r2SCAN gives Pt substituting for Ti (Pt_Ti) in rutile (TiO2) (charge -2) (remark: such values missed their lab check, which had only other elements; the ground state's spin is unsure) an initial-state Ti 2p binding-energy shift from the perfect crystal (mean over 2 atoms 3.0 Å from the defect's centre) of -0.22 eV and an initial-state Ti 2p binding-energy shift from the perfect crystal (mean over 4 atoms 3.6 Å from the defect's centre) of -0.56 eV.